First-principles data

DFT (PBEsol) predicts that Zn3S2Se (space group Cmc21) has a calculated VBM–CBM gap of 1.7 eV.

hybrid DFT (HSE06) predicts that the (100) facet of SrMg2Rh2 (space group P4/mbm, tetragonal) (slab thickness = 11.6 Å) has a workfunction of 3.8 eV.

DFT (r2SCAN) predicts that ScRhCuSi2 (space group I-4m2, tetragonal) has a volume per atom of 15 A^3/atom.

DFT (r2SCAN) predicts that the (100) surface of Na3TaS4 (space group I-42m) (15.4 Å film) has a valence band maximum below the vacuum level of 5.7 eV.

EAM (force field) gives Ti3PdNi2 (space group P4/mmm, tetragonal) (remark: doubtful: it relaxed to a cell whose proportions differ from the given one's by over 8%; without LO-TO splitting) a maximum zone-center phonon frequency (no LO-TO splitting) of 268 cm-1.

DFT (PBEsol) gives Ge_Al in Cu2ZnAlSe4 (space group I-42m, tetragonal) (1 out of 4) a substitution energy E_sub of 1.1 eV.

PET-OMat-S (machine-learned potential) gives the (100) surface of Hf2Au3 (space group P4/nmm) (5.3 Å film) a surface formation energy of 1.8 J/m².

DFT (r2SCAN) predicts that Zr_Nb in a sheet of NbTe3 (1 out of 8) has an a of 3.698 Å, a b of 8.692 Å, a vertical distance between the top and bottom atoms of 4.461 Å, an average distance from the impurity site to the 8 nearest atoms of 2.986 Å and a ΔA_atom/A_atom of 0.903 %.

DFT-LDA gives Sn2Ge2Si3C (space group Pm, monoclinic) a calculated VBM–CBM gap of 0.0 eV.

vdW-DF2 gives a (010)-cut slab of TaIr2 (ca. 12 Å thick) a calculated VBM–CBM gap of 0.0 eV.

hybrid DFT (HSE06) predicts that Y6P2Sb3As (space group Cm, monoclinic) has a ΔE_f of -1.6 eV atom⁻¹.

OFR2 gives Hf7ZrC4S2O2 (space group Pm, monoclinic) (remark: doubtful: it includes the strain energy of another functional's geometry) a mixing energy relative to Zr4C2SO and Hf4C2SO in the R-3m structure of -3.099 meV per atom.

DFT (r2SCAN) gives O substituting for S (site 1 of 2) in Ag2HgSnS3Se (space group Cm) (1 in 12) a substitution energy E_sub of -0.4 eV.

DFT-LDA gives the (010) facet of TiNi5 (space group Cmmm, orthorhombic) (slab thickness = 5.3 Å) (remark: doubtful: it includes the strain energy of another functional's geometry) a surface formation energy of 3.0 J/m².

r2SCAN+SOC gives P_As in YPdAs (space group P4/nmm, tetragonal) (1 out of 8) a density of states within about 0.4 eV of the Fermi energy of 0.106 states/eV per atom.

DFT (r2SCAN) gives Ge_Cu^0 in YCuMnGe2 (space group I-4m2, tetragonal) (25-atom cell, μ_i = μ_i(pure element)) a formation energy of 1.2 eV.

hybrid DFT (HSE06) predicts that AgAuCuGa2 (space group Fmm2) has a density of states within about 0.4 eV of the Fermi energy of 0.254 states/eV per atom.

r2SCAN+rVV10 predicts that the (100) facet of Cs2OsO2Cl4 (space group I4/mmm, tetragonal) (slab thickness = 10.8 Å) has a calculated VBM–CBM gap of 1.5 eV.

hybrid DFT (HSE06) predicts that the (11-20) facet of Mn2Rh3Ge (space group P-3m1, trigonal) (slab thickness = 6.4 Å) (remark: doubtful: it includes the strain energy of another functional's geometry) has a surface formation energy of 1.8 J/m².

hybrid DFT (HSE06) predicts that the (001) facet of Au3InSb2 (space group I4/mmm, tetragonal) (slab thickness = 8.6 Å) has a density of states within about 0.2 eV of the Fermi energy of 0.340 states/eV per atom.

DFT (r2SCAN) predicts that the (100) facet of Ti4MoC4 (space group I4/m, tetragonal) (slab thickness = 13.5 Å) has a surface formation energy of 2.7 J/m².

TM predicts that the (100) surface of Ag13In2 (space group P-1) (9.9 Å film) has a density of states within about 0.2 eV of the Fermi energy of 0.292 states/eV per atom.

DFT (r2SCAN) gives Mn substituting for Hf in Hf2GaAl3 (space group R-3m) (1 in 8) an a of 5.236 Å, a cell length c of 12.69 Å, an average distance from the impurity site to the 16 nearest atoms of 3.090 Å and a per-atom volume change ΔV/V_0 of -0.868 %.

EAM (force field) gives the (0001) surface of Pd2Ag7 (space group P-31m) (6.9 Å film) a surface formation energy of 0.8 J/m².